DFT results

PBEsol predicts that O at the Σ11 (113)[1-10] symmetric tilt grain boundary in fcc Ag (one solute atom per 0.70 nm²) (remark: only its sign in r2SCAN was checked against measurements) has a solute-induced change in the work of separation per solute atom in the Rice-Wang model, lowest-energy site on either fracture surface (negative = embrittling) of -0.58 eV.
r2SCAN predicts that an In atom (with a share of the trapped electrons; neighbours O at 2.16, 2.17, 2.21, 2.22 and 2.28 Å; nearest metal In at 2.92 Å; 4.47 Å from the defect) at interstitial H (charge -1; as a hydroxyl; nearest metals Ga at 2.3 Å, Ga at 2.5 Å, In at 2.6 Å, In at 3.1 Å and In at 3.2 Å) in amorphous In-Ga-Zn oxide (In:Ga:Zn = 3:2:1) (remark: a learned potential made the glass; metals trap two of the electrons, and in HSE06 such forms are almost never as stable as charge +1; includes a lasting rearrangement of the glass) has an increase in s-electron count within the atomic sphere relative to the same atom without the defect of 0.06.
r2SCAN+rVV10//rev-vdW-DF2 gives the reaction Ir(C2H4)2(acac)* → Ir(C2H4)(acac)* + C2H4* on Ir(111) precovered with 6.2 CH3 per nm² (1.61 nm² cell, acac: acetylacetonate) (remark: the same calculation in rev-vdW-DF2 missed its lab check on clean surfaces' barriers; a lower path may have been missed; no saddle was found on the path) a peak energy of the proposed reaction pathway with respect to the adsorbed reactant of 1.06 eV and a barrier along the proposed path, relative to the gas-phase reactant of 0.20 eV.
HSE06 gives an O vacancy near the interface of GeO2 on Ge(001) (2.7 Å into the amorphous GeO2 from interface 1, at a site bonded to 2 Ge) (remark: one site in one model; includes a wider rearrangement of the stack; the carrier is trapped on other atoms nearby; its rebonding leaves an atom further out short of a bond; not converged with the cell's size; a charge may be bound only by the small cell; this method missed its lab check) an effective correlation energy U_eff at charge state -1 of -0.85 eV.